trigonal ZnCdMgSe3 (#156), (11-20) face, 6.2 Å thick film / DFT-HSE06 / surface energy 0.39 J/m²